First-principles data

Zn$_2$Ga$_6$Al in R3 by r2SCAN meta-GGA → density 5.96 g/cm³
La$_6$FeNiIn$_2$ in I4mm by r2SCAN meta-GGA → density 6.48 g/cm³